First-principles data

Crystal  System  Functional  Minimum interatomic distance between C of the adsorbed molecule and Ru of the substrate surface [Å]  Vertical position of the precursor's Ru atom relative to the topmost non-hydrogen atom of the unperturbed layer, positive above [Å]  Q_Bader(adsorbate) [e]
Ru(0001) (clean surface)  tricarbonyl(trimethylenemethane)ruthenium adsorbed on a full inhibitor layer of benzotriazole (bound by benzotriazole → C6H5N3*; 1.9 per nm²), less one molecule per cell,, slab cell with a surface area of 1.57 nm²  r2SCAN+rVV10  1.97  0.0  -1.41